{"formula": "a free-standing (001) film of 6 cation layers cut from polar orthorhombic (Pca21) Hf0.5Zr0.5O2", "case": "polar axis c, Hf and Zr in alternate planes, 1×2 cell, with 2 × (OH⁻ added on the positive face and H⁺ added on the negative face), doped with 1 Ta for Hf and 1 N for O per 53 Å² cell, dopants in the middle layers", "xc": "LDA on r2SCAN+rVV10 geometries", "remark": "not checked against measurements", "energy of solution with monoclinic TaON as reactant and monoclinic HfO₂ as product [eV per Ta]": 0.545}